DFT results

According to r2SCAN, Os₁₂Ir₅B₁₇ (space group P-6m2, No. 187) has a net moment of 0.00 μB/atom.

According to r2SCAN, SrV₂O₄Se₂ (space group P4mm, No. 99) has a volume of 15.3 Å³/atom.